{"compound": "In4PAs2Sb", "space_group": "I-4", "system": "neutral arsenic self-interstitial, calculated in a cell of 32 atoms", "method": "r2SCAN+D4", "total magnetization of the cell [μB]": 0.926, "maximum atom-resolved spin moment [μB]": 0.261}
{"compound": "Sc2Mn2O7", "space_group": "Fd-3m", "system": "yttrium-for-scandium substitution, sublattice concentration 1/8", "method": "GGA-PBEsol", "total magnetization of the cell [μB]": 24, "maximum atom-resolved spin moment [μB]": 2.556}
{"compound": "Rb3CrH6", "space_group": "Fm-3m", "system": "neutral missing chromium atom, calculated in a cell of 40 atoms", "method": "TASK", "total magnetization of the cell [μB]": 10, "maximum atom-resolved spin moment [μB]": 3.102}
{"compound": "In3Ga5Se4S4", "space_group": "P1", "system": "arsenic-for-sulfur substitution (site 2 of 4), sublattice concentration 1/8", "method": "HSE06+D3(BJ)", "remark": "doubtful", "total magnetization of the cell [μB]": 0.500, "maximum atom-resolved spin moment [μB]": 0.140}
{"compound": "SbFeO2F2", "space_group": "C2/c", "system": "titanium-for-antimony substitution, sublattice concentration 1/6", "method": "GGA-PBEsol", "remark": "doubtful", "total magnetization of the cell [μB]": 0.017, "maximum atom-resolved spin moment [μB]": 3.818}
{"compound": "Ga2Al2PAs3", "space_group": "Pmm2", "system": "neutral Ga vacancy (next to 2 As and 2 P), 32-atom cell", "method": "HSE", "remark": "doubtful", "total magnetization of the cell [μB]": 1}
{"compound": "RbCrCl3", "space_group": "P-1", "system": "neutral Cl interstitial, 30-atom cell", "method": "r²SCAN", "remark": "not the ground state", "total magnetization of the cell [μB]": 23, "maximum atom-resolved spin moment [μB]": 3.570}
{"compound": "Sc2Se3", "space_group": "R-3", "system": "Sn substituting for Sc (site 3 of 3), 1 in 16", "method": "r²SCAN", "total magnetization of the cell [μB]": 0.998, "maximum atom-resolved spin moment [μB]": 0.185}
{"compound": "CsAlF4", "space_group": "P-62m", "system": "mercury-for-aluminum substitution, sublattice concentration 1/6", "method": "SOGGA", "total magnetization of the cell [μB]": 0.999, "maximum atom-resolved spin moment [μB]": 0.308}
{"compound": "wakefieldite (YVO4)", "system": "bromine-for-oxygen substitution, sublattice concentration 1/24", "method": "PBEsol+U", "total magnetization of the cell [μB]": 1, "maximum atom-resolved spin moment [μB]": 0.934}
{"compound": "ScGaAl6N8", "space_group": "Pm", "system": "neutral N vacancy (site 4 of 8), 32-atom cell", "method": "r²SCAN", "remark": "doubtful", "total magnetization of the cell [μB]": 0.125, "maximum atom-resolved spin moment [μB]": 0.014}
{"compound": "Bi2O2Se", "space_group": "I4/mmm", "system": "Fe substituting for Bi, 1 in 10", "method": "LDA", "total magnetization of the cell [μB]": 5, "maximum atom-resolved spin moment [μB]": 3.919}